Simulation summary

| compound | case | functional | remark | result |
|---|---|---|---|---|
| bare copper(111) | dicobalt hexacarbonyl tert-butylacetylene adsorbed on a full inhibitor layer of aniline (bound by aniline → C6H6N* + ½ H2; 5.4 per nm²), less one molecule per cell,, 1.48 nm² cell, gas at 10 Pa | transition-state theory on rev-vdW-DF2//r2SCAN+rVV10 | not checked against measurements; with estimated vibrations | log10 of the equilibrium fractional coverage by the intact molecule, ignoring reactions (250 °C) -8.8 |
| bare tungsten(110) | reaction Ru(EtCp)2 → Ru(EtCp)* + EtCp* (Ru(EtCp)2 = bis(ethylcyclopentadienyl)ruthenium) at a full inhibitor layer of butanethiol (bound by BuSH → C4H9S* + ½ H2; 6.1 per nm²), less one molecule per cell,, 1.48 nm² cell, gas at 10 Pa | transition-state theory on rev-vdW-DF2//r2SCAN+rVV10 | not checked against measurements; a structure isn't fully relaxed; from a constrained structure, not a true saddle; the reference layer relaxed to a lower form; with estimated vibrations | log10 of the rate constant of the reaction from the adsorbed state in s⁻¹ (250 °C) -34.0 |
| model native oxide of W (amorphous WO₃, 4.1 OH per nm²) bearing O-MoOCl₃* from O-H* + MoOCl₄ → O-MoOCl₃* + HCl | reaction MoOCl3* + H2 → MoHCl3(OH)*, 1.46 nm² cell | r2SCAN+rVV10 | one patch of a glass that a learned potential made; the precursor's own reaction is doubtful | length of the new H-O bond in the product 0.97 Å; length of the new Mo-H bond in the product 1.64 Å |
| amorphous SiO2 with 4.1 OH per nm² | bis(ethylcyclopentadienyl)ruthenium adsorbed on a full inhibitor layer of octylphosphonic acid (bound by OctPO3H2 + OH* → PC8H18O3* + H2O; 4.1 per nm²), less one molecule per cell,, 1.45 nm² cell | r2SCAN+rVV10 | one patch of a glass that a learned potential made; the reference layer relaxed to a lower form; the slab has a lower form | shortest distance from the molecule's H to an inhibitor's H 2.15 Å; height of the precursor's Ru above the undisturbed layer's top heavy atom 1.2 Å; net Bader charge of the adsorbed molecule 0.01 e |
| amorphous Al₂O₃ with 7.2×10¹⁴ OH/cm² | bis(acetylacetonato)dioxomolybdenum adsorbed on a full inhibitor layer of acetylacetone (enol) (bound by Hacac + OH* → C5H7O2* + H2O; 3.6 per nm²), less one molecule per cell,, 1.11 nm² cell | transition-state theory on r2SCAN+rVV10 | not checked against measurements; crowded by its periodic images; one patch of a glass that a learned potential made; the slab has a lower form; with estimated vibrations | Arrhenius activation energy of molecular desorption (250 °C) 0.98 eV; log10 of the prefactor of molecular desorption in s⁻¹ (250 °C) 18.6; log10 of the rate constant of molecular desorption in s⁻¹ (150 °C) 6.8; log10 of the rate constant of molecular desorption in s⁻¹ (250 °C) 9.1; log10 of the rate constant of molecular desorption in s⁻¹ (350 °C) 10.6 |
| amorphous HfO₂ with 6.7×10¹⁴ OH/cm² | reaction O-H* + MoCp2H2 → O-MoH2(C5H5)* + CpH (MoCp2H2 = bis(cyclopentadienyl)dihydridomolybdenum), 1.19 nm² cell, gas at 10 Pa | transition-state theory on r2SCAN+rVV10 | this method missed its lab check on sticking probabilities; an upper limit; one patch of a glass that a learned potential made | log10 of the net rate per site in s⁻¹, ignoring competing reactions (150 °C) -12.4; log10 of the net rate per site in s⁻¹, ignoring competing reactions (250 °C) -9.0; log10 of the net rate per site in s⁻¹, ignoring competing reactions (350 °C) -7.8; log10 of the net rate per site in s⁻¹, ignoring competing reactions (450 °C) -6.9 |
| a-Si₃N₄ slab terminated by NH₂ (4.3 nm⁻²) and NH (4.3 nm⁻²) | reaction N-H* + Ru(tmm)(CO)3 → N-Ru(CO)3(tmm·H)* (Ru(tmm)(CO)3 = tricarbonyl(trimethylenemethane)ruthenium) at a full inhibitor layer of 1,2-ethanedithiol (bound by ethanedithiol + NH2* → C2H5S2* + NH3; 3.4 per nm²), less one molecule per cell,, 1.16 nm² cell | optB88-vdW//r2SCAN+rVV10 | not checked against measurements; from a constrained structure, not a true saddle; its edge-sharing tetrahedra may be unusually reactive; one patch of a glass that a learned potential made; the reference layer relaxed to a lower form; the slab has a lower form; the true top may be higher | transition-state energy (relative to the separated reactants) 0.37 eV; shift of the transition-state energy by the inhibitor (inhibited less uninhibited surface, each at its best site) 0.24 eV |
| clean (100)-oriented TiN surface | reaction [C3H3N2]* + Ru(EtCp)2 → EtCp* + [C3H3N2]Ru(EtCp)* (Ru(EtCp)2 = bis(ethylcyclopentadienyl)ruthenium) at a full inhibitor layer of imidazole (bound by imidazole → C3H3N2* + ½ H2; 3.9 per nm²), 1.78 nm² cell, gas at 10 Pa | transition-state theory on r2SCAN+rVV10 | not checked against measurements; from a constrained structure, not a true saddle; other bonds change too; with estimated vibrations | Arrhenius activation energy of the reaction from the adsorbed state (250 °C) 1.58 eV; log10 of the prefactor of the reaction from the adsorbed state in s⁻¹ (250 °C) 13.5; log10 of the rate constant of the reaction from the adsorbed state in s⁻¹ (250 °C) -1.8; log10 of the reverse rate constant in s⁻¹ (250 °C) 0.8; log10 of the forward rate per site in s⁻¹, ignoring the reverse reaction (250 °C) -8.3 |
| bare Mo(110) | reaction MoF6 → MoF6* (between the inhibitors) at a full inhibitor layer of trimethoxy(propyl)silane (bound by Si(nPr)(OMe)3 → SiC5H13O2* + CH2O* + ½ H2; 2.0 per nm²), 1.54 nm² cell, gas at 10 Pa | transition-state theory on r2SCAN+rVV10 | not checked against measurements; from a constrained structure, not a true saddle; other bonds change too; the adsorbed precursor is ionized, so this holds only at about one per cell; the top may be a constrained point on the way into the layer; with estimated vibrations | log10 of the net rate per site in s⁻¹, ignoring competing reactions (250 °C) 4.2; log10 of the net rate per site in s⁻¹, ignoring competing reactions (400 °C) 4.1; log10 of the net rate per site in s⁻¹, ignoring competing reactions (550 °C) 4.1 |
| AlN(0001), with NH2 on three in four of the top Al atoms and NH3 on the rest, carrying the product of Mo(PhEt)2 → Mo(PhEt)* + PhEt | reaction Mo(PhEt)* + H2 → MoH(PhEt·H)*, 1.00 nm² cell | optB88-vdW//r2SCAN+rVV10 | not checked against measurements; its electronic state is in doubt; the path runs on past a lower product; the polar slab has an unscreened field; the precursor's own reaction is doubtful; the reference surface relaxed to a lower form | reaction energy (from the separated reactants to the adsorbed products) 0.67 eV |
| bare Ru(0001) | reaction Cu(dmap)2 → C10H23CuN2O2* + H* (by C-H scission; Cu(dmap)2 = bis(1-dimethylamino-2-propoxo)copper), 1.57 nm² cell | r2SCAN+rVV10 | other bonds change too | Bader charge of the reacting C atom at the transition state 0.16 e; Bader charge of the reacting H atom at the transition state 0.00 e |
| a-MoO₃ surface (4.1 OH nm⁻²) representing the native oxide of molybdenum | reaction O-H* + Ru(EtCp)2 → O-Ru(EtCp)* + EtCpH (Ru(EtCp)2 = bis(ethylcyclopentadienyl)ruthenium) at a full inhibitor layer of aniline (bound by aniline + OH* → C6H6N* + H2O; 2.7 per nm²), less one molecule per cell,, 1.46 nm² cell | optB88-vdW//r2SCAN+rVV10 | not checked against measurements; one patch of a glass that a learned potential made | reaction energy (from the separated reactants to the separated products) 0.95 eV |